Calculated properties

NiSn [P63/mmc], on the lattice of IrSn by optB88-vdW (remark: doubtful) => mean Fermi velocity 5.141 10⁵ m/s
TaVNi6 [Cmmm], +3% uniaxial strain along [100], other dimensions held by optB88-vdW => density of states within about 0.2 eV of the Fermi level 0.582 states/eV per atom
TaNb2Mo2Rh [I4mm] by DFT-LDA (remark: doubtful: it includes the strain energy of another functional's geometry) => formation energy -0.21 eV per atom
Sc2HfVO [P4/mmm] by AM05 (remark: not the ground state) => magnetic moment 0.21 μB per atom